Calculated properties

Calculations on AlH3 on the Al-terminated (10-11) surface of Ni2Al3 with detailed balance with unit sticking on rev-vdW-DF2 (remark: this method missed its lab check on binding energies) yield a log10 of the rate constant for desorption in s⁻¹ at 200 °C of -7.5, a log10 of the rate constant for desorption in s⁻¹ at 300 °C of -3.2 and a log10 of the rate constant for desorption in s⁻¹ at 400 °C of -0.3.